DFT results

complex of one oxygen vacancy and 2 hydrogen atoms near the a-SiO₂/a-InGaZnO₄ interface, in the amorphous InGaZnO₄, 2.2 Å away from interface 1
functional: r²SCAN
remark: one site in one model; a lower structure may be missing; the passivant doesn't stay bonded at the defect; includes a wider rearrangement of the stack; an unsure charge correction; not checked against measurements
binding energy of 2 H atoms relative to separate interstitials 6.0 Å into amorphous InGaZnO₄ (positive if bound), Fermi level at the amorphous InGaZnO₄ valence-band edge: 0.46 eV
binding energy (positive if bound) relative to 2 separate atoms of interstitial H 6.0 Å into the amorphous InGaZnO₄, Fermi level at the CBM of amorphous InGaZnO₄: 0.46 eV